DFT results

Formula; Space group; Theory; Result
Ge4SiSb3; R3m; optB86b-vdW; total magnetic moment per atom 0.00 μB/atom
Sr5N3; Cmcm; r²SCAN+rVV10; "crystallographic density Dx 3.86 g/cm3; E_compound − E_competing phases 65 meV atom⁻¹; crystal binding energy relative to isolated atoms 3.68 eV/atom; electronic DOS g(EF) 0.24 per eV per atom"
SnSr4NaSe4; I-4; r²SCANh; cell volume per atom 30.9 Å3/atom
LiBi3O8; P2; r2SCAN; "crystallographic density Dx 8.22 g/cm3; crystal binding energy relative to isolated atoms 3.62 eV/atom"
BiZrPa; I4/mmm; PBEsol; total magnetic moment per atom 0.00 μB/atom
V3InAg2Ca2O12; Cc; r2SCAN; cell volume per atom 13.9 Å3/atom
luzonite-type In0.25Ga0.75N; -; r2SCAN; "shear elastic modulus 92 GPa; Young's modulus of elasticity 235 GPa"
(10-10) PtBaO3 surface; P63/mmc; r2SCAN; workfunction 3.78 eV